| Compound | Functional | Lattice constant a [Å] | Lattice constant c [Å] | measured |
|---|---|---|---|---|
| matlockite-type BiOBr | r2SCAN | 3.925 | 8.542 | a = 3.916, c = 8.077 Å (PbFCl type) |
| 1T-TiTe<sub>2</sub> | r2SCAN | 3.798 | 6.922 | a = 3.76, c = 6.52 Å (CdI2 type) |